DFT results

[PBEsol+D3(BJ)] SrCl4 in P-1, (100) surface, 20.3 Å film: electron affinity = 4.8 eV
[PBEsol] InGaAl2P2Sb2 in Cm, (010) surface, 4.1 Å film: calculated smallest direct gap = 1.612 eV
[PET-OMat-S (machine-learned potential)] intermetallic Co2Al in Cmmm, #65: volume = 11 Å³/atom
[r²SCAN+D3(BJ)-ATM] magnesium zinc nitride (Mg2ZnN2) in C2/m, #12, (100) facet, 18.5 Å thin film: surface energy = 1.5 J/m2